Relaxed structures from a DFT study of an interstitial O2 molecule in amorphous In-Ga oxide (In:Ga = 1:5)

They can include metastable forms and reference structures, such as a clean host or a free molecule. Learned potentials proposed many of the starting structures, and made any amorphous part.

A periodic cell (Ga60In12O110, net moment 2 μB), relaxed in r2SCAN:
182
Lattice="12.9808 0 0 0 12.9808 0 0 0 12.9808" pbc="T T T"
O 2.632 12.179 0.025
O 6.419 9.896 0.072
Ga 0.983 10.41 0.092
O 12.711 11.784 0.115
O 10.548 8.326 0.476
O 2.19 0.151 0.633
O 8.345 0.681 0.622
Ga 0.704 7.346 0.645
O 11.977 4.644 0.691
O 4.465 2.109 0.785
O 2.522 7.344 0.793
O 0.081 1.852 0.871
O 1.984 3.617 0.923
Ga 5.906 6.212 1.024
O 7.631 3.824 1.069
O 9.126 10.833 1.068
O 5.166 7.912 1.346
Ga 12.557 0.117 1.391
Ga 3.84 3.741 1.442
In 10.875 2.873 1.54
In 10.794 6.422 1.495
Ga 5.113 0.38 1.748
O 10.831 0.646 1.743
Ga 7.682 2.059 1.658
Ga 10.146 9.479 1.843
Ga 5.85 9.773 1.845
O 1.52 10.275 1.808
Ga 9.352 12.541 1.786
O 7.468 6.27 2.01
O 4.729 5.278 2.165
O 12.791 6.916 2.152
Ga 3.495 8.03 2.224
O 6.004 11.709 2.211
Ga 0.779 3.303 2.382
O 10.058 4.779 2.501
O 4.077 9.809 2.494
O 6.344 1.409 2.722
O 3.562 12.86 2.728
O 8.968 2.534 2.947
Ga 8.12 4.659 2.863
O 11.046 10.643 2.915
Ga 2.851 11.119 2.877
O 0.309 12.506 2.929
O 9.888 7.965 3.001
O 12.039 2.974 3.255
O 3.573 3.18 3.29
O 7.104 9.588 3.266
O 1.143 4.833 3.484
O 8.648 12.244 3.489
O 1.338 1.962 3.551
In 7.789 7.598 3.636
In 0.04 10.441 3.566
O 2.596 7.501 3.739
Ga 6.994 11.471 3.727
O 6.536 3.981 3.816
Ga 0.829 6.859 3.797
Ga 3.034 1.356 3.851
Ga 5.231 5.299 3.964
In 11.172 4.546 4.346
O 12.734 8.433 4.271
In 12.667 0.907 4.39
O 8.5 5.723 4.352
O 5.861 6.977 4.426
O 1.967 10.509 4.368
Ga 6.228 2.29 4.47
Ga 2.498 4.14 4.564
Ga 10.97 8.068 4.601
Ga 9.316 1.92 4.665
In 10.175 11.566 4.833
O 10.634 0.717 4.852
O 4.662 1.419 4.928
O 2.634 0.028 5.219
O 3.833 5.29 5.197
O 12.25 11.61 5.293
O 6.187 12.037 5.32
O 7.686 1.564 5.402
O 11.027 6.371 5.356
O 10.094 9.448 5.402
O 9.729 3.557 5.564
O 1.08 6.27 5.62
Ga 4.431 12.601 5.694
O 8.047 7.772 5.938
O 2.428 2.94 6.01
In 2.975 7.168 5.981
O 12.238 3.977 6.199
Ga 6.236 7.295 6.226
Ga 2.21 10.453 6.166
In 8.904 5.775 6.324
O 3.978 10.856 6.348
O 0.282 1.187 6.352
O 5.902 3.06 6.47
O 8.788 11.373 6.478
Ga 8.618 9.45 6.566
Ga 4.118 2.556 6.706
O 1.664 8.788 6.735
O 4.708 8.098 6.783
Ga 1.938 0.477 6.901
Ga 12.914 5.59 6.862
O 6.786 9.795 7.048
Ga 7.018 11.713 7.03
O 6.827 5.775 7.127
Ga 12.559 11.63 7.08
Ga 7.51 2.004 7.237
O 4.02 0.699 7.333
Ga 0.557 2.774 7.326
Ga 10.602 3.393 7.269
O 1.401 11.698 7.315
O 9.409 1.947 7.642
Ga 4.936 9.802 7.609
Ga 0.201 8.467 7.845
O 12.097 9.928 7.756
O 10.048 5.092 7.944
O 7.018 0.384 7.993
Ga 5.886 4.442 7.988
O 1.001 4.466 8.021
O 12.177 6.868 7.977
O 4.093 3.821 8.141
O 2.836 6.574 8.122
O 11.43 12.482 8.23
O 9.246 9.145 8.317
O 1.734 1.615 8.437
O 11.929 2.628 8.38
O 5.563 11.396 8.448
O 7.143 3.206 8.644
Ga 2.645 4.838 8.702
Ga 10.186 0.745 8.801
In 10.464 10.705 8.921
Ga 4.538 12.832 8.903
O 3.548 9.496 8.96
Ga 10.85 6.204 9.339
Ga 2.815 7.859 9.4
O 9.091 12.297 9.408
O 0.986 8.361 9.547
Ga 8.217 8.506 9.648
O 5.715 5.299 9.743
O 2.924 12.342 9.707
Ga 7.285 12.939 9.851
O 8.958 6.778 10.035
O 6.533 7.994 9.998
Ga 1.745 0.763 10.072
Ga 11.847 2.924 10.183
O 5.41 0.552 10.317
O 10.526 1.691 10.382
Ga 7.085 2.961 10.438
O 11.438 4.79 10.45
Ga 2.974 10.612 10.352
O 2.828 4.866 10.533
Ga 7.16 6.144 10.581
O 11.419 7.583 10.629
O 11.67 10.488 10.651
O 0.11 0.508 10.773
O 7.906 1.404 10.894
Ga 12.793 8.948 10.871
Ga 4.578 4.551 11.012
O 7.902 4.449 11.11
O 3.52 7.524 11.087
O 7.176 11.542 11.063
O 5.425 2.964 11.249
O 9.017 9.157 11.19
O 0.285 3.266 11.335
O 1.419 10.418 11.274
Ga 12.045 12.162 11.397
O 2.678 1.652 11.487
O 4.375 10.316 11.494
Ga 9.953 7.641 11.798
In 5.368 8.421 11.791
Ga 9.45 1.251 11.931
Ga 4.569 1.448 11.928
Ga 12.551 4.887 11.971
In 8.896 10.996 12.027
O 10.291 12.559 11.986
O 0.861 6.188 12.149
Ga 2.746 6.176 12.142
Ga 5.717 11.376 12.147
O 6.408 6.614 12.254
Ga 1.356 2.426 12.588
O 9.881 2.895 12.706
Ga 8.791 4.414 12.686
O 9.63 6.03 12.726
O 0.088 8.815 12.726
O 4.143 5.073 12.753
O 5.135 12.901 12.908

A periodic cell (Ga60In12O110, net moment 2 μB), relaxed in HSE06:
182
Lattice="12.9808 0 0 0 12.9808 0 0 0 12.9808" pbc="T T T"
O 2.641 12.195 0.009
O 6.352 9.866 0.085
Ga 0.966 10.4 0.087
O 12.719 11.794 0.102
O 10.569 8.312 0.49
O 2.194 0.136 0.618
O 8.349 0.687 0.627
Ga 0.71 7.342 0.645
O 11.943 4.659 0.665
O 4.475 2.104 0.779
O 2.527 7.365 0.787
O 0.07 1.836 0.864
O 1.971 3.591 0.941
O 9.143 10.83 1.038
O 7.653 3.821 1.089
Ga 5.93 6.243 1.058
Ga 12.535 0.114 1.389
Ga 3.839 3.733 1.422
In 10.892 2.878 1.54
In 10.795 6.415 1.5
O 5.176 7.901 1.457
O 10.815 0.647 1.733
Ga 7.699 2.06 1.672
Ga 5.118 0.375 1.755
Ga 10.141 9.474 1.84
O 1.497 10.306 1.803
Ga 9.344 12.532 1.781
Ga 5.826 9.761 1.869
O 7.492 6.268 2.024
O 4.763 5.246 2.141
O 12.8 6.892 2.144
Ga 3.478 8.043 2.235
O 5.995 11.698 2.226
Ga 0.8 3.295 2.416
O 10.071 4.781 2.515
O 4.043 9.825 2.479
O 6.353 1.405 2.718
O 3.56 12.868 2.728
Ga 8.132 4.653 2.877
O 11.035 10.631 2.915
Ga 2.831 11.136 2.873
O 0.268 12.511 2.934
O 8.975 2.539 2.962
O 9.872 7.969 2.998
O 12.047 2.988 3.248
O 3.564 3.176 3.277
O 7.091 9.578 3.279
O 1.154 4.827 3.505
O 8.647 12.211 3.479
O 1.336 1.941 3.561
In 7.789 7.593 3.644
In 0.024 10.452 3.566
O 2.581 7.512 3.743
Ga 6.99 11.457 3.734
O 6.542 3.973 3.828
Ga 0.821 6.867 3.798
Ga 3.041 1.361 3.86
Ga 5.238 5.29 3.948
O 12.715 8.44 4.237
In 12.658 0.906 4.39
In 11.168 4.541 4.354
O 8.501 5.721 4.363
O 5.88 6.954 4.429
O 1.944 10.537 4.362
Ga 6.246 2.278 4.47
Ga 2.52 4.139 4.561
Ga 10.96 8.07 4.591
Ga 9.323 1.918 4.674
O 10.631 0.706 4.834
In 10.166 11.556 4.831
O 4.677 1.421 4.927
O 2.654 0.037 5.228
O 3.834 5.309 5.172
O 11.027 6.372 5.336
O 12.229 11.601 5.297
O 6.189 12.033 5.326
O 7.697 1.562 5.411
O 10.083 9.44 5.404
O 9.741 3.55 5.567
O 1.067 6.303 5.62
Ga 4.44 12.608 5.705
O 2.462 2.931 5.994
In 2.966 7.178 5.971
O 8.042 7.766 5.952
O 12.23 3.99 6.204
Ga 6.233 7.277 6.225
Ga 2.204 10.467 6.155
O 0.288 1.207 6.337
In 8.9 5.783 6.324
O 3.972 10.857 6.334
O 5.922 3.042 6.49
O 8.786 11.363 6.475
Ga 8.613 9.445 6.574
Ga 4.138 2.552 6.706
O 1.658 8.804 6.725
O 4.706 8.097 6.759
Ga 1.937 0.493 6.889
Ga 12.916 5.596 6.855
O 6.783 9.794 7.045
Ga 7.02 11.707 7.031
O 6.83 5.767 7.129
Ga 12.554 11.631 7.076
Ga 7.512 1.994 7.25
O 4.036 0.704 7.339
Ga 0.548 2.779 7.329
Ga 10.598 3.404 7.274
O 1.391 11.715 7.294
Ga 4.93 9.803 7.585
O 9.414 1.952 7.652
Ga 0.201 8.472 7.837
O 12.099 9.934 7.761
O 10.045 5.108 7.933
O 7.041 0.369 8.011
Ga 5.903 4.435 7.998
O 1.022 4.469 7.985
O 12.182 6.869 7.974
O 4.106 3.841 8.119
O 2.832 6.592 8.106
O 11.413 12.484 8.21
O 9.235 9.167 8.334
O 1.734 1.618 8.425
O 11.931 2.653 8.383
O 5.556 11.395 8.424
O 7.151 3.199 8.659
Ga 2.659 4.853 8.672
Ga 10.18 0.746 8.81
O 3.545 9.497 8.95
In 10.47 10.713 8.908
Ga 4.547 12.827 8.904
Ga 10.853 6.206 9.338
Ga 2.805 7.867 9.39
O 9.104 12.292 9.432
O 0.979 8.368 9.539
Ga 8.242 8.489 9.668
O 2.926 12.348 9.697
O 5.722 5.285 9.76
Ga 7.291 12.938 9.874
O 8.96 6.766 10.049
O 6.556 7.981 10.015
Ga 1.752 0.771 10.062
Ga 11.844 2.93 10.184
O 5.417 0.526 10.327
Ga 2.974 10.619 10.34
O 10.528 1.699 10.382
O 11.45 4.796 10.443
Ga 7.079 2.966 10.451
O 2.827 4.888 10.495
Ga 7.147 6.143 10.611
O 11.414 7.585 10.628
O 11.668 10.495 10.644
O 0.114 0.496 10.735
O 7.912 1.413 10.898
Ga 12.789 8.951 10.863
Ga 4.556 4.534 11.003
O 3.514 7.534 11.077
O 7.202 11.55 11.102
O 5.403 2.947 11.223
O 7.877 4.452 11.151
O 9.016 9.145 11.217
O 0.276 3.263 11.342
O 1.432 10.411 11.28
O 4.401 10.332 11.443
Ga 12.057 12.168 11.387
O 2.668 1.645 11.494
In 5.361 8.436 11.747
Ga 9.966 7.636 11.814
Ga 9.452 1.258 11.938
Ga 4.569 1.439 11.937
Ga 12.556 4.888 11.965
In 8.95 11.005 11.997
O 10.309 12.574 11.98
Ga 2.747 6.184 12.13
O 0.87 6.179 12.159
Ga 5.726 11.371 12.16
O 6.349 6.625 12.27
Ga 1.344 2.423 12.596
O 9.881 2.893 12.722
Ga 8.798 4.413 12.705
O 4.083 5.032 12.736
O 9.607 6.041 12.744
O 0.093 8.804 12.713
O 5.139 12.894 12.917

A periodic cell (Ga60In12O110, charge -1, net moment 1 μB), relaxed in r2SCAN:
182
Lattice="12.9808 0 0 0 12.9808 0 0 0 12.9808" pbc="T T T"
O 6.407 9.893 0.069
Ga 1.107 10.593 0.05
O 12.609 11.737 0.15
O 1.781 0.319 0.529
O 10.64 8.311 0.482
O 8.396 0.675 0.646
Ga 0.758 7.449 0.629
O 4.523 2.109 0.769
O 12.069 4.622 0.773
O 2.577 7.366 0.797
O 12.97 1.953 0.948
O 2.027 3.555 0.913
Ga 5.942 6.233 1.047
O 7.663 3.811 1.092
O 9.157 10.809 1.075
Ga 12.674 0.129 1.394
Ga 3.866 3.727 1.423
O 5.211 7.917 1.42
In 10.875 6.402 1.503
In 10.911 2.82 1.571
Ga 5.112 0.391 1.726
Ga 7.716 2.043 1.68
O 10.893 0.607 1.779
Ga 10.205 9.465 1.838
O 1.51 10.302 1.805
Ga 9.419 12.515 1.797
Ga 5.861 9.785 1.853
O 7.51 6.269 2.024
O 4.774 5.26 2.149
O 12.847 6.973 2.13
Ga 3.517 8.065 2.238
O 6.019 11.719 2.213
Ga 0.749 3.346 2.336
O 10.074 4.77 2.485
O 4.077 9.849 2.468
O 6.363 1.399 2.726
O 3.55 12.895 2.682
Ga 2.835 11.163 2.83
Ga 8.147 4.658 2.874
O 11.056 10.631 2.939
O 8.992 2.525 2.979
O 9.927 7.953 3.004
O 0.321 12.534 2.99
O 12.027 2.99 3.328
O 3.628 3.185 3.285
O 7.118 9.589 3.278
O 1.174 4.86 3.442
O 8.677 12.238 3.495
O 1.358 2.038 3.555
In 7.829 7.598 3.647
In 0.061 10.457 3.561
O 2.622 7.519 3.748
Ga 7.017 11.478 3.721
Ga 3.041 1.368 3.82
O 6.573 3.982 3.839
Ga 0.856 6.867 3.782
Ga 5.24 5.279 3.956
O 12.757 8.438 4.28
O 1.995 10.522 4.35
In 12.665 0.979 4.378
In 11.116 4.557 4.367
O 8.575 5.717 4.367
O 5.906 6.944 4.429
Ga 6.251 2.281 4.463
Ga 2.5 4.12 4.53
Ga 10.998 8.072 4.613
Ga 9.331 1.915 4.699
In 10.196 11.562 4.847
O 10.647 0.718 4.9
O 4.678 1.431 4.92
O 2.652 0.047 5.202
O 3.836 5.283 5.176
O 12.253 11.577 5.312
O 6.208 12.051 5.314
O 7.696 1.556 5.419
O 11.067 6.378 5.39
O 10.097 9.435 5.414
O 9.71 3.561 5.616
O 1.091 6.265 5.606
Ga 4.446 12.613 5.678
O 2.447 2.951 6.007
In 2.985 7.161 5.972
O 8.068 7.755 5.957
Ga 2.225 10.457 6.143
O 12.228 3.971 6.215
Ga 6.254 7.283 6.227
O 0.293 1.201 6.342
O 3.993 10.866 6.332
In 8.917 5.768 6.363
O 5.926 3.064 6.49
O 8.814 11.372 6.502
Ga 8.627 9.444 6.578
Ga 4.136 2.566 6.693
O 1.682 8.792 6.728
Ga 12.907 5.598 6.838
O 4.724 8.095 6.76
Ga 1.951 0.487 6.884
O 6.794 9.794 6.999
Ga 7.036 11.718 7.022
O 6.843 5.772 7.148
Ga 12.58 11.629 7.087
O 4.048 0.71 7.318
Ga 7.529 2.009 7.252
Ga 0.569 2.777 7.334
Ga 10.623 3.398 7.309
O 1.422 11.704 7.297
Ga 4.95 9.803 7.58
O 9.431 1.949 7.67
O 12.121 9.928 7.776
Ga 0.229 8.468 7.854
O 7.034 0.386 7.999
Ga 5.903 4.437 8.009
O 1.014 4.476 8.003
O 10.085 5.099 7.986
O 12.21 6.867 7.987
O 4.107 3.825 8.143
O 2.867 6.58 8.11
O 11.461 12.491 8.241
O 9.246 9.155 8.337
O 1.743 1.611 8.424
O 11.958 2.629 8.415
O 5.592 11.389 8.422
O 7.176 3.214 8.662
Ga 2.655 4.846 8.688
Ga 10.225 0.757 8.826
O 3.578 9.492 8.938
In 10.479 10.715 8.915
Ga 4.585 12.841 8.878
Ga 10.935 6.192 9.385
Ga 2.841 7.861 9.396
O 9.116 12.31 9.408
O 1.016 8.348 9.549
O 2.96 12.353 9.646
Ga 8.261 8.481 9.683
O 5.737 5.286 9.768
Ga 7.318 12.939 9.862
O 6.564 7.978 9.998
Ga 1.789 0.764 10.07
O 8.994 6.761 10.075
Ga 11.92 2.906 10.231
O 5.452 0.524 10.311
Ga 2.99 10.637 10.309
O 10.564 1.7 10.408
Ga 7.108 2.965 10.459
O 11.544 4.784 10.504
O 2.834 4.893 10.515
Ga 7.179 6.135 10.612
O 11.463 7.609 10.632
O 11.66 10.5 10.653
O 0.155 0.496 10.798
O 7.934 1.408 10.907
Ga 12.854 9.011 10.88
Ga 4.567 4.515 11.003
O 3.544 7.529 11.085
O 7.202 11.526 11.063
O 5.439 2.943 11.234
O 7.921 4.448 11.154
O 9.027 9.131 11.24
O 1.406 10.467 11.176
O 2.759 1.716 11.389
O 0.343 3.188 11.415
Ga 12.052 12.166 11.415
O 4.382 10.318 11.462
Ga 10.012 7.631 11.815
In 5.386 8.43 11.767
Ga 4.576 1.419 11.915
Ga 9.473 1.26 11.95
Ga 12.667 4.823 12.049
In 8.922 10.99 12.035
O 10.288 12.564 11.975
Ga 5.72 11.374 12.129
O 0.896 6.206 12.183
Ga 2.774 6.184 12.151
O 6.427 6.638 12.277
Ga 1.434 2.248 12.659
O 9.919 2.896 12.732
Ga 8.832 4.411 12.721
O 4.153 5.059 12.74
O 9.693 6.017 12.746
O 0.203 8.92 12.715
O 2.351 12.317 12.841
O 5.151 12.888 12.9

A periodic cell (Ga60In12O110, charge -1, net moment 1 μB), relaxed in HSE06:
182
Lattice="12.9808 0 0 0 12.9808 0 0 0 12.9808" pbc="T T T"
O 6.351 9.867 0.079
Ga 1.091 10.59 0.051
O 12.608 11.749 0.14
O 1.763 0.317 0.523
O 10.65 8.3 0.493
O 8.396 0.679 0.65
Ga 0.762 7.442 0.628
O 12.017 4.645 0.731
O 4.527 2.104 0.765
O 2.581 7.383 0.79
O 2.023 3.539 0.933
O 12.969 1.958 0.958
O 7.687 3.81 1.109
Ga 5.959 6.258 1.073
O 9.172 10.81 1.054
Ga 12.657 0.134 1.393
Ga 3.87 3.72 1.412
In 10.87 6.396 1.503
O 5.22 7.906 1.517
In 10.93 2.836 1.567
Ga 5.113 0.386 1.73
Ga 7.732 2.045 1.69
O 10.88 0.616 1.755
Ga 10.2 9.461 1.836
O 1.488 10.328 1.807
Ga 9.415 12.514 1.792
Ga 5.842 9.775 1.871
O 7.525 6.268 2.033
O 4.8 5.235 2.132
O 12.854 6.943 2.122
Ga 3.505 8.073 2.245
O 6.01 11.71 2.225
Ga 0.778 3.316 2.373
O 10.091 4.779 2.51
O 4.049 9.859 2.451
O 6.371 1.397 2.718
O 3.551 12.9 2.688
Ga 2.821 11.175 2.825
Ga 8.158 4.655 2.885
O 11.05 10.618 2.941
O 9.001 2.532 2.989
O 9.907 7.959 3
O 0.279 12.538 2.993
O 12.037 2.994 3.325
O 3.619 3.179 3.276
O 7.108 9.584 3.286
O 1.18 4.845 3.463
O 8.678 12.212 3.483
O 1.361 2.006 3.57
In 7.822 7.595 3.649
In 0.048 10.465 3.561
O 2.607 7.527 3.748
Ga 7.015 11.468 3.724
Ga 3.053 1.37 3.835
O 6.575 3.973 3.843
Ga 0.848 6.871 3.78
Ga 5.251 5.276 3.943
O 12.74 8.441 4.246
O 1.976 10.548 4.345
In 12.655 0.977 4.38
In 11.132 4.551 4.377
O 8.553 5.718 4.378
O 5.919 6.93 4.433
Ga 6.268 2.27 4.459
Ga 2.525 4.123 4.531
Ga 10.987 8.074 4.599
Ga 9.34 1.918 4.703
In 10.188 11.552 4.842
O 10.644 0.708 4.878
O 4.696 1.43 4.921
O 2.673 0.053 5.215
O 3.84 5.304 5.153
O 12.233 11.566 5.316
O 6.209 12.044 5.317
O 7.709 1.559 5.424
O 11.054 6.379 5.364
O 10.09 9.429 5.415
O 9.73 3.556 5.613
O 1.085 6.29 5.605
Ga 4.457 12.617 5.693
O 2.483 2.945 5.992
In 2.981 7.172 5.962
O 8.064 7.755 5.967
Ga 2.22 10.469 6.133
O 12.227 3.987 6.226
Ga 6.253 7.268 6.226
O 0.3 1.221 6.33
O 3.988 10.866 6.322
In 8.921 5.781 6.355
O 5.946 3.05 6.505
O 8.807 11.363 6.489
Ga 8.624 9.442 6.584
Ga 4.158 2.562 6.694
O 4.724 8.094 6.741
O 1.676 8.805 6.718
Ga 12.929 5.597 6.842
Ga 1.948 0.498 6.875
O 6.793 9.794 7.009
Ga 7.037 11.712 7.023
O 6.851 5.767 7.148
Ga 12.571 11.622 7.084
O 4.062 0.715 7.326
Ga 7.531 2 7.261
Ga 0.56 2.777 7.344
Ga 10.62 3.411 7.313
O 1.41 11.717 7.277
Ga 4.946 9.804 7.562
O 9.437 1.957 7.677
Ga 0.23 8.471 7.847
O 12.121 9.928 7.781
O 7.054 0.374 8.01
Ga 5.924 4.431 8.015
O 1.042 4.473 7.978
O 10.081 5.117 7.974
O 12.221 6.864 7.983
O 4.125 3.842 8.124
O 2.861 6.594 8.096
O 11.442 12.488 8.223
O 9.239 9.175 8.349
O 1.74 1.608 8.417
O 11.959 2.653 8.419
O 5.584 11.392 8.403
O 7.182 3.205 8.675
Ga 2.676 4.857 8.666
Ga 10.213 0.753 8.83
O 3.575 9.492 8.93
In 10.485 10.718 8.913
Ga 4.587 12.837 8.882
Ga 10.938 6.194 9.381
Ga 2.834 7.867 9.386
O 9.12 12.302 9.418
O 1.012 8.354 9.541
O 2.958 12.356 9.642
Ga 8.284 8.468 9.696
O 5.748 5.275 9.781
Ga 7.32 12.937 9.878
O 6.588 7.969 10.012
Ga 1.79 0.767 10.066
O 8.997 6.753 10.087
Ga 11.913 2.908 10.233
O 5.455 0.507 10.317
Ga 2.992 10.639 10.301
O 10.564 1.701 10.406
Ga 7.102 2.968 10.469
O 11.551 4.787 10.491
O 2.842 4.908 10.487
Ga 7.173 6.135 10.638
O 11.462 7.608 10.632
O 11.669 10.505 10.641
O 0.154 0.483 10.77
O 7.938 1.415 10.907
Ga 12.858 9.013 10.878
Ga 4.557 4.505 10.999
O 3.543 7.535 11.073
O 7.217 11.538 11.099
O 5.422 2.93 11.216
O 7.899 4.448 11.185
O 1.422 10.451 11.188
O 9.036 9.128 11.252
O 2.747 1.707 11.399
O 0.33 3.185 11.422
O 4.408 10.327 11.416
Ga 12.054 12.17 11.408
In 5.382 8.442 11.725
Ga 10.022 7.629 11.825
Ga 4.569 1.412 11.922
Ga 9.471 1.261 11.955
Ga 12.667 4.831 12.036
In 8.951 10.993 12.02
O 10.291 12.569 11.962
Ga 2.778 6.192 12.142
Ga 5.723 11.369 12.142
O 0.906 6.198 12.189
O 6.378 6.649 12.288
Ga 1.426 2.257 12.668
O 9.915 2.891 12.744
Ga 8.838 4.41 12.733
O 4.111 5.031 12.728
O 0.204 8.911 12.711
O 9.662 6.032 12.761
O 2.33 12.331 12.858
O 5.141 12.88 12.905

A periodic cell (Ga60In12O110, charge -2), relaxed in r2SCAN:
182
Lattice="12.9808 0 0 0 12.9808 0 0 0 12.9808" pbc="T T T"
Ga 1.075 10.477 0.04
O 6.214 9.867 0.103
O 12.54 11.575 0.138
O 10.661 8.22 0.425
O 1.64 0.213 0.607
O 8.545 0.647 0.711
Ga 0.741 7.677 0.7
O 2.339 11.896 0.684
O 4.558 2.161 0.78
O 12.079 4.51 0.83
O 2.568 7.371 0.759
O 12.91 1.886 0.924
O 1.992 3.455 0.937
O 9.232 10.779 1.009
Ga 5.795 6.444 1.14
O 7.711 3.758 1.204
Ga 12.815 0.016 1.332
Ga 3.82 3.758 1.399
In 10.909 6.313 1.47
In 10.915 2.69 1.614
O 1.197 9.484 1.686
Ga 5.126 0.461 1.75
Ga 7.82 1.983 1.76
O 5.058 8.026 1.753
Ga 10.225 9.397 1.768
Ga 9.537 12.433 1.826
Ga 5.667 9.87 1.893
O 11.075 0.433 2
O 7.436 6.349 1.992
O 4.764 5.255 2.131
O 12.811 6.95 2.119
Ga 3.216 8.378 2.198
O 3.808 10.15 2.202
O 6.019 11.77 2.224
Ga 0.706 3.288 2.341
O 10.021 4.749 2.505
Ga 2.589 11.556 2.648
O 3.652 0.107 2.812
O 6.42 1.405 2.77
Ga 8.087 4.762 2.852
O 11.081 10.507 2.943
O 0.609 12.249 2.859
O 9.141 2.358 3.012
O 9.864 7.933 2.968
O 3.536 3.281 3.305
O 6.987 9.625 3.316
O 12.018 2.946 3.353
O 1.102 4.829 3.428
O 1.291 1.888 3.481
In 0.095 10.199 3.477
O 8.726 12.151 3.507
In 7.745 7.663 3.641
Ga 0.818 6.814 3.75
O 2.535 7.572 3.729
Ga 7.02 11.493 3.714
Ga 3.036 1.508 3.894
O 6.564 4.007 3.855
Ga 5.208 5.295 3.936
O 2.041 10.525 4.182
In 12.701 0.752 4.315
In 11.112 4.519 4.346
O 8.499 5.777 4.356
O 12.692 8.31 4.377
Ga 6.312 2.301 4.484
O 5.882 6.935 4.475
Ga 2.452 4.247 4.571
Ga 10.899 8.015 4.58
Ga 9.397 1.867 4.766
In 10.224 11.489 4.858
O 10.694 0.649 4.994
O 4.703 1.537 4.968
O 2.685 0.074 5.215
O 3.834 5.338 5.189
O 12.322 11.575 5.203
O 6.263 12.136 5.319
O 10.985 6.334 5.387
O 10.033 9.4 5.409
O 7.734 1.572 5.457
O 9.705 3.577 5.636
O 1.166 6.167 5.562
Ga 4.483 12.654 5.641
O 2.45 2.95 5.946
In 2.99 7.238 5.909
O 8.043 7.737 5.995
Ga 2.24 10.529 5.978
O 12.233 3.954 6.205
O 0.323 1.132 6.305
In 8.923 5.763 6.346
Ga 6.241 7.242 6.263
O 4.011 10.89 6.266
O 5.983 3.085 6.56
O 1.677 8.856 6.587
Ga 8.582 9.413 6.611
O 8.901 11.355 6.646
Ga 4.164 2.598 6.666
Ga 0.002 5.558 6.806
O 4.725 8.095 6.794
Ga 2 0.474 6.909
O 6.769 9.846 6.899
Ga 7.062 11.744 7.032
Ga 12.596 11.708 7.007
O 6.868 5.764 7.203
O 1.435 11.685 7.238
O 4.085 0.739 7.314
Ga 7.53 2.038 7.301
Ga 0.561 2.733 7.283
Ga 10.639 3.415 7.323
Ga 4.926 9.83 7.551
O 12.065 9.978 7.628
O 9.433 1.983 7.681
Ga 0.221 8.55 7.699
O 12.31 6.872 7.907
O 7.061 0.399 8.041
O 1.02 4.434 7.973
O 10.133 5.127 8.015
O 4.097 3.884 8.088
Ga 5.917 4.444 8.071
O 2.749 6.643 8.061
O 11.434 12.531 8.146
O 1.751 1.633 8.404
O 11.974 2.596 8.403
O 9.165 9.125 8.387
O 5.604 11.391 8.396
Ga 2.644 4.897 8.641
O 7.19 3.231 8.749
In 10.384 10.775 8.724
Ga 10.26 0.806 8.834
O 3.512 9.542 8.897
Ga 4.626 12.858 8.869
Ga 11.161 6.113 9.309
Ga 2.746 7.924 9.35
O 0.93 8.499 9.433
O 2.956 12.406 9.543
O 9.149 12.369 9.474
O 5.652 5.311 9.812
Ga 8.161 8.49 9.757
Ga 7.336 12.956 9.924
Ga 1.778 0.769 10.049
O 6.42 8.07 9.965
Ga 12.006 2.854 10.237
O 5.474 0.483 10.338
O 8.752 6.766 10.26
Ga 2.922 10.714 10.265
O 10.528 1.794 10.388
Ga 7.055 2.971 10.539
O 11.674 4.752 10.492
O 2.754 4.929 10.46
O 11.312 7.57 10.494
O 11.541 10.505 10.528
O 0.094 0.505 10.665
Ga 7.021 6.173 10.741
Ga 12.646 8.961 10.712
O 7.912 1.429 11
Ga 4.449 4.505 11.009
O 3.4 7.591 11.049
O 7.271 11.55 11.146
O 5.32 2.921 11.152
O 1.358 10.732 11.164
O 7.721 4.462 11.346
O 8.963 9.116 11.307
O 4.386 10.457 11.333
O 2.744 1.605 11.435
Ga 12.169 12.08 11.369
O 0.392 3.114 11.455
In 5.235 8.544 11.657
Ga 9.899 7.533 11.777
Ga 9.516 1.266 11.943
In 9.11 11.028 11.938
Ga 4.565 1.413 11.95
O 10.417 12.626 11.977
Ga 12.741 4.749 12.125
Ga 2.673 6.234 12.165
Ga 5.739 11.402 12.156
O 0.818 6.223 12.255
O 6.176 6.764 12.333
O 0.176 8.87 12.43
Ga 1.434 2.097 12.722
O 3.989 5.019 12.727
O 9.929 2.873 12.774
Ga 8.809 4.358 12.788
O 9.711 5.928 12.751
O 5.175 12.922 12.929
